MgZrAg (space group P4/nmm)
functional: EAM (force field)
remark: doubtful: it relaxed to a cell whose proportions differ from the given one's by over 8%
bulk modulus B_0: 68 GPa

B2 PtAl
functional: GGA-PBEsol
bulk modulus B_0: 202 GPa

CrAsTe (space group P213)
functional: PET-OMat-S (machine-learned potential)
bulk modulus B_0: 70 GPa

Sn₂GeSe₄ (space group C2/m)
functional: GGA-PBEsol
bulk modulus B_0: 47 GPa

ordered Sr₀.₅Ca₀.₅PtAl₃ (space group Amm2)
functional: r²SCAN
bulk modulus B_0: 83 GPa

V₅GaGe₂ (space group I4/mcm)
functional: GGA-PBEsol
bulk modulus B_0: 187 GPa

CoPd₂Al₃ (space group P4/mmm)
functional: GGA-PBEsol
bulk modulus B_0: 176 GPa

Co₃NiAl₃ (space group R3m)
functional: PET-OMat-S (machine-learned potential)
bulk modulus B_0: 139 GPa

Ag₈Al (space group I4/mmm)
functional: MACE-MPA-0 (machine-learned potential)
bulk modulus B_0: 82 GPa

Cu₂GeSTe₂ (space group Imm2)
functional: GGA-PBEsol
bulk modulus B_0: 64 GPa

Mo3S5Te (space group Cm)
functional: rVV10
bulk modulus B_0: 51 GPa

MoNi₂Al (space group P4/mmm)
functional: MACE-MPA-0 (machine-learned potential)
bulk modulus B_0: 208 GPa

ordered Al₀.₇₅In₀.₂₅P₀.₂₅As₀.₂₅Sb₀.₅ (space group Amm2)
functional: r²SCAN
bulk modulus B_0: 63 GPa

Zr₅TaRu₈Ga₂ (space group P2/m)
functional: PET-MAD-S 1.6 (machine-learned potential)
bulk modulus B_0: 176 GPa

PtPd₅Cu₆ (space group Cmmm)
functional: PET-OMat-S (machine-learned potential)
bulk modulus B_0: 155 GPa

Ba₂Ta₂O₇ (space group C2/m)
functional: GGA-PBEsol
bulk modulus B_0: 56 GPa